We ran r2SCAN on AlB6BiO18Sr6 (space group R-3, no. 148) and found that its hole mass (in the ab plane) is 13 m_e and its hole mass (along c) is 1.7 m_e.
When SmIr3B2 (space group P6/mmm) is calculated with r2SCAN, the energy of formation is -0.74 eV per atom.